When Ca-Ge co-doped wurtzite GaN with 4.17% Ca and 4.17% Ge on the cation sites (stress-free, one Ga44Ca2Ge2N48 SQS, homogeneous ferroelectric reversal along the path through the layered-hexagonal nonpolar reference) is calculated with HSE06 on r2SCAN+rVV10 geometries (remark: not checked against measurements), the ferroelectric switching energy barrier is 467.1 meV per formula unit. When crystalline GaAlAs2 (P-4m2) with 6.8×10²⁰ cm⁻³ of C impurities at 3.12% As-site occupancy (chemically ordered alloy, periodic neutral impurities, r2SCAN lattice of the undoped host, spin-orbit coupling neglected) is calculated with TASK on r2SCAN geometries (remark: not checked against measurements), the calculated EC − EV of the undoped host is 1.996 eV. When O vacancy with added N near the amorphous HfO2/amorphous In3GaZn2O8 interface (distance from interface 1 into the amorphous In3GaZn2O8: 2.9 Å) is calculated with TASK (remark: one site in one model; the glass itself may hold the carrier; includes a wider rearrangement of the stack; its depth differs with its charge; the same calculation in HSE06 missed its lab check), the ε(+4/+3) − E_VBM, a-In3GaZn2O8 is 0.01 eV. We ran ωB97M-V//r2SCAN+rVV10 on the etch step (*O)3Si(OH) + HF(g) → (*O)3SiF + H2O(g) (HF replacing OH) on amorphous SiO2 surface bearing 4.1 OH per square nanometre (initial Si site coordination: 4 O at 1.60/1.63/1.64/1.64 Å, A_cell = 1.45 nm²) (remark: not checked against measurements; one patch of a glass that a learned potential made; one site of one small amorphous model; the surface is metastable, as it has a lower form) and found that its energy of adsorption before the reaction step (negative if bound) is -0.59 eV. We ran PBE0-D3(BJ)/SMD//B3LYP-D4 with no outer waters and a literature proton hydration energy on the aqueous-phase deprotonation [Zr(C2H5NO2)(OH)2(H2O)4]²⁺ → [Zr(C2H4NO2)(OH)2(H2O)3]⁺ + H⁺ + H2O (ligand, in any protonation state: glycinate) (remark: the same calculation in ωB97M-V/SMD missed its lab check; the method's mean absolute error on like measurements is 4.1 log units) and found that its ionisation constant pKa at 25 °C is -1.1. We ran PW6B95-D3(BJ)//ωB97X-D3(BJ) on the gas-phase ligand exchange MoCp2Cl2 + AlH3 → MoHCpCl2 + AlH2Cp (remark: not checked against measurements) and found that its H(TS) − ΣH(isolated starting reactants) at 298 K for step 1 of 2 on the singlet path is 68.7 kJ mol⁻¹. We ran G0W0@ωB97X-D3(BJ)//ωB97X-D3(BJ) on gaseous SiF4(PMe3) (name: tetrafluoro(trimethylphosphine)silicon) and found that its EB of occupied level 13 (numbered from the HOMO, degenerate levels grouped) is 18.9 eV and its EB of occupied level 14 (numbered from the HOMO, degenerate levels grouped) is 19.6 eV. When Ba on Hf's site next to S on O's site in monoclinic HfO2 in P21/c (charge +1, spin 1/2, on the O site with 3 Hf at a mean 2.08 Å, about C1 symmetry, nucleus: S with 2 O at 1.66 to 2.02 Å, 3 Hf at 2.48 to 3.21 Å and 1 Ba at 2.84 Å, part of the defect and with the most spin) is calculated with PBEsol on HSE06 geometries (remark: this charge is never the stable one; the sign means little, as η is near 1), the ³³S quadrupolar coupling constant CQ is -44.8 MHz.